Calculated properties

LDA on r2SCAN+rVV10 geometries predicts that an unsupported (010) nanosheet comprising 6 cationic layers of orthorhombic Pca21-ZrO₂ (polar axis [001], bare (2×1) slab, 2 Gd on Zr sites and 1 oxygen vacancy per 54 Å², dopants in the 2nd cation layer) (remark: not checked against measurements; the doped film is only metastable) has a solution energy (taking up bixbyite Gd2O3 and giving off monoclinic ZrO2) of -0.053 eV per Gd and a change on doping in the vacuum-level step (face near the dopants minus far face) of 0.26 eV.